(0001)-oriented wurtzite Ga<sub>0.67</sub>Sc<sub>0.33</sub>N between short-circuited hafnium-terminated HfN(111) electrodes, 8-cation-layer film, minority cations ordered in zigzag chains, rocksalt HfN electrodes strained to the film lattice, monodomain by RPBE on r2SCAN+rVV10 geometries (remark: the same calculation in r2SCAN+rVV10 missed its lab check; an interface reacted; sensitive to the k-mesh; includes any change in the interface's bonding) → ΔΦ<sub>B</sub> for electrons (P away from electrode − P toward electrode) 0.26 eV